Simulation summary

a learned potential, at 300 K with vibrations, on a structure that the potential relaxed and DFT didn't run on monoclinic W₁₀O₃N₁₅ (Cm, No. 8) finished: volume at room temperature from a machine-learned potential including vibrational effects = 10.31 Å³ per atom